DFT results

Calculations on monoclinic C$_4$H$_{14}$Na$_2$O$_9$S$_4$ [Pc, monoclinic] with r2SCAN+rVV10 yield a shortest H–O distance of 0.97 angstrom, a shortest H–C distance of 1.09 angstrom, a shortest O–S distance of 1.46 angstrom, a shortest C–S distance of 1.78 angstrom and a shortest Na–O distance of 2.29 angstrom.
With r²SCAN, we obtain for LaMo2O7F [P2/c] an electron occupation of the 2p subshell per oxygen atom of 4.7, a band center ε_2p − E$_{VBM}$ of occupied O states of -1.84 eV, an electron occupation of the 2p subshell per fluorine atom of 5.4 and a band center ε_2p − E$_{VBM}$ of occupied F states of -2.60 eV.
With r2SCAN+U, we obtain for Li2CrV(P2O7)2 [P1] a Curie temperature of 4.2 K, a mean-field estimate of the ordering temperature of 7.0 K, a Θ$_{CW}$ of 6.6 K, a magnon bandwidth W of 3.4 meV, a spin-wave stiffness of 3.7 meV Å² and an exchange stiffness parameter of 0.03 pJ/m.
Calculations on Ba2AuIn [P4/mmm] with r²SCAN yield an average QTAIM charge of Ba of 1.16 e, an average QTAIM charge of Au of -1.19 e and an average QTAIM charge of In of -1.13 e.
Calculations on orthorhombic GaCrSe$_3$ [Pnma, orthorhombic] with r2SCAN shifted to the HSE06 gap yield an index of refraction for a-polarized light (589 nm) of 3.25, a real part of the refractive index for E ∥ b at 589 nm of 3.40 and a n$_c$(589 nm) of 3.21.
Calculations on Na2MnPuS4 [P2/m] with r²SCAN yield an enthalpy of formation of -1.52 eV/atom.
Calculations on Ba2TmRuO6 [Fm-3m] with r²SCAN (remark: 4f levels left out) yield an E_above_hull of 0.0 meV atom⁻¹, a mass density of 7.47 g/cm^3 and a total moment (4f moments not included) of 0.00 μB per formula unit.
Calculations on tetragonal NbNi$_2$Zn [P4/mmm, tetragonal] with r²SCAN yield a shortest Ni–Zn distance of 2.48 angstrom and a shortest Nb–Ni distance of 2.69 angstrom.
Calculations on orthorhombic Ru$_6$ZnGa$_5$ [Cmmm, orthorhombic] with r²SCAN yield a saturation magnetic polarisation J$_s$ of 0.17 T and a spin polarization at the Fermi level of -36 %.
With r²SCAN, we obtain for Cu5Au2Ge [I4/mmm] a bare plasma frequency ω$_{pl}$ of 7.25 eV, a root-mean-square Fermi velocity of 9.87 ×10⁵ m/s, a resistivity–mean free path product (ρλ) of 9.40 ×10⁻¹⁶ Ω m², an ω$_p$,min of 6.90 eV, a maximum plasma frequency of 7.41 eV and a ρ × λ (best axis) of 8.89 ×10⁻¹⁶ Ω m².
With r2SCAN+rVV10, we obtain for monoclinic CePtCl$_6$ [C2/m, monoclinic] an average volume of cerium atoms by Bader partitioning of 18.1 Å³, an average volume of platinum atoms by Bader partitioning of 19.8 Å³ and an average volume of chlorine atoms by Bader partitioning of 29.8 Å³.
Calculations on hexagonal LaTeF [P$\bar{6}$m2, hexagonal] with r²SCAN yield an enthalpy of formation of -3.07 eV/atom.